Calculated properties

tetragonal Pd₉NiIn₂ (P4/mmm)
functional: DFT-PBEsol
near-Fermi-level density of states (DOS, window half-width ≈ 0.4 eV): 1.089 states/eV per atom
electron spin polarization in an energy window around EF: -9.17 %
maximum local spin moment: 0.299 μ_B

tetragonal MoW (P4/nmm)
functional: DFT-PBEsol
average volume per atom: 16 Å^3/atom